Calculated properties

hydroxylated anatase TiO2(001), with 4.7 terminal OH per nm², band of the Ti-O stretch of OH bonded to Ti (the lower in wavenumber of 2 such; 3 modes per cell), 1.3 nm² cell by PBEsol (remark: the real surface's full reconstruction is left out) => mean length of the bonds involved in the stretch 1.847 Å
reaction Ir(acac)(CO)2* → Ir(CH3C(O)CC(CH3)O)(CO)2* + H* on Ir(211) precovered with 1.6 acac per nm², 1.82 nm² cell, acac: acetylacetonate by harmonic transition-state theory on rev-vdW-DF2 (remark: this method missed its lab check on clean surfaces' barriers; the layer has a lower arrangement that the search missed; the layer rearranges into a higher form than its reference, and a lower one may exist; the search may have missed a lower arrangement of the layer; may be too fast, as any rise to the separated fragments isn't counted) => base-10 logarithm of the reaction probability per incident gas molecule at 300 °C, if not blocked by the layer 0.0
heavily silicon-doped GaAlAs$_2$ (P-4m2) with 12.5% gallium-site substitution (1.4×10²¹ cm⁻³), ordered alloy phase, neutral dopant superlattice, r2SCAN cell parameters of the undoped host, -42m symmetry at the dopant by r2SCAN (remark: not checked against measurements) => mean NN distance d$_{NN}$ of Si 2.412 Å, off-site displacement of the silicon atom 0.00 Å, mean nearest-neighbour distance at the substitution site in the pristine host 2.460 Å
cubic diamond (carbon), Si–vacancy defect pair ($\mathrm{Si_{C}}$–$\mathrm{v_{C}}$), charge state -1, total spin 1/2, point group close to C2h by r²SCAN on HSE06 geometries => sum of C atomic spin populations 0.98 electrons, sum of Si atomic spin populations 0.01 electrons
3C-gallium monophosphide, Ca hopping between interstitial positions, path: the lowest for long-range travel, charge +2 by r2SCAN (remark: not checked against measurements) => lowest principal value of the migration dipole tensor, P$_{saddle}$ − ⟨P$_{ground}$⟩ with the ground state averaged over its orientations (positive when it dilates the lattice) -7.6 eV, middle principal value of the elastic dipole difference between the transition state and the orientational average of the ground state, positive for expansion 8.9 eV, maximum eigenvalue of the elastic dipole difference P$_{saddle}$ − ⟨P$_{gs}$⟩, with ⟨ ⟩ the average over orientations (positive = expansive) 8.9 eV
Al-for-Ru substitution at the Σ5 (210)[001] symmetric tilt grain boundary in RuAl of CsCl type, one antisite atom per 1.19 nm², at an Ru site 0.5 Å from the boundary plane by r2SCAN (remark: not checked against measurements) => solute segregation energy, referenced to a substitutional site in bulk RuAl (negative values favour segregation) 0.00 eV
HfO2 (space group Pca21), Zr on Hf's site next to interstitial O, charge 0, at a 3-fold site of O, C1 symmetry, local vibrational mode: the only one, mainly a stretch of O-O by r2SCAN (remark: its lab check passed, but had no case like this) => isotopic shift in harmonic frequency when the defect's ¹⁶O is replaced by ¹⁸O -28.5 cm-1, harmonic mode shift Δν upon ¹⁸O labeling of one ¹⁶O site 1.45 Å away from the defect O -23.2 cm-1
silanol-terminated SiO$_2$ (α-cristobalite, (101) face) with 4.9 single ≡Si–OH sites per nm², C atom (in a molecule with no bond to the surface; bonded to 3 C and Ir) of intact adsorbed (1,3-cyclohexadiene)(methylcyclopentadienyl)iridium, adsorbed at a surface density of 0.61 × 10¹⁴ per cm² by r²SCAN ΔSCF on r²SCAN+rVV10 geometries (remark: its lab check passed, but had no case like this) => BE(C 1s) relative to E$_{vac}$ of the surface prior to adsorption (single-line experimental calibration) 290.33 eV
Si$_3$H$_8$* → SiH$_3$SiHSiH$_3$* + H* on Ni/Si-terminated NiSi(111) with 8.6 preadsorbed CO per nm², 1.16 nm² of surface per periodic cell by harmonic transition-state theory on rev-vdW-DF2 (remark: this method missed its lab check on clean surfaces' barriers; the surface itself rearranges; the layer rearranges into a higher form than its reference, and a lower one may exist; the barrier may be too high, as the path starts above the reactants' lowest state) => base-10 logarithm of the per-site reverse rate constant in s⁻¹ at 300 °C and unit coverages 0.6
Ti$_5$Si$_3$ (pentatitanium trisilicide) (space group P6$_3$/mcm), Fe hopping between interstitial positions by r2SCAN => magnetic moment of Fe at the transition state 1.85 Bohr magnetons, relaxation volume at the saddle point 11.6 Å3, nearest iron-titanium distance at the transition state 2.31 Å, nearest iron-silicon distance at the transition state 2.98 Å
TiC (titanium(IV) carbide) (space group Fm-3m), Sn hopping between interstitial positions by PBEsol on r²SCAN geometries (remark: not checked against measurements) => migration barrier in all three dimensions 5.14 eV, solution energy at the highest saddle point, relative to bulk Sn 14.19 eV, energy of the true interstitial relative to the lowest-energy configuration, in which it occupies a host site 3.82 eV, interstitial migration energy E$_m$ along a path that never takes a substitutional site 1.33 eV
HfZrO$_4$ (hafnium zirconate) (space group Pc), F–Mg defect pair ($\mathrm{F_{O}}$–$\mathrm{Mg_{Hf}}$), polar orthorhombic phase, Hf and Zr in alternate (001) planes, charge 0, spin 1/2, on the O site with 1 Hf and 2 Zr at a mean 2.11 Å, about C1 symmetry, nucleus: O with 2 Hf at 2.02 to 2.21 Å and 1 Zr at 2.17 Å, 2.6 Å from the atom with the most spin by HSE06 (remark: this charge is never the stable one) => p-projected spin magnetization within the atom's PAW sphere 0.062 electrons